{"compound": "IrGaAl2", "space_group": "#63", "method": "r2SCAN meta-GGA", "elastic shear modulus [GPa]": 36.9, "Young's modulus (Y) [GPa]": 101, "Poisson's coefficient ν": 0.37, "crystallographic density D_x [g/cc]": 8.15, "bulk modulus [GPa]": 130, "universal anisotropy index A^U": 6.2}